Simulation summary

We ran r²SCAN on SrCa3Cu [P21/m] and found that its net spin moment is 0.00 μB/atom.
When CuMg30AlO32 [#123] is calculated with r²SCAN, the bulk modulus is 168 GPa.
We ran RPBE on Hf3Nb3Sn2(10-11) surface [#155] and found that its oxygen adsorption energy calculated with the RPBE functional is -2.842 eV.
When Ca2Sn3O8 [#12] is calculated with an optimally tuned hybrid (PBE-based, with a spin-orbit correction), the excess of the minimum direct energy gap over E_g as predicted by the optimally tuned hybrid is 0.28 eV.